stannite-type Cu2CdGeTe4, [001] axis strained uniaxially by -0.8% | r²SCAN+D3(BJ)-ATM | theoretical minimum direct band gap: 0.203 eV
KLi2SbS4 [I-42m, tetragonal], shear strain of +4.5% between the [110] and [001] directions | r2SCAN meta-GGA | theoretical minimum direct band gap: 2.538 eV
half-Heusler TaRhSn | PBEsol0 | theoretical minimum direct band gap: 2.777 eV
Cu2ZnSnS4 [I-42m, tetragonal] | AM05 (remark: doubtful: the gap is so narrow that the bands may be crossed or inverted) | theoretical minimum direct band gap: 0.084 eV
Ba2PbSnSe3S [Pm, monoclinic], keeping the Ba2CaSnSe3S lattice | HSE06 hybrid DFT | theoretical minimum direct band gap: 1.882 eV
lithium niobite (LiNbO2) | HSE06 hybrid DFT | theoretical minimum direct band gap: 2.423 eV
CsRbCd2As2 [P-3m1, trigonal] | r²SCANh | theoretical minimum direct band gap: 0.610 eV
KLaIn2Br6 [R3, rhombohedral], keeping the KYIn2Br6 lattice | HISS+SOC | theoretical minimum direct band gap: 4.266 eV